Simulation summary

Formula  Symmetry  Method  Result
CuTiS$_2$  R3m  r2SCANh  calculated least direct gap 1.00 eV; density 4.27 g/cm³; energy above competing phases 48 meV/atom
RbTaTeO$_6$  P4$_1$22  HSE  calculated least direct gap 3.94 eV; density 6.00 g/cm³; energy above competing phases -93 meV/atom
Cs$_3$GeO$_2$F$_3$  I4cm  HSE  calculated least direct gap 5.52 eV; density 4.43 g/cm³
Tl$_2$OsO$_5$  P2$_1$/c  HSE  calculated least direct gap 1.45 eV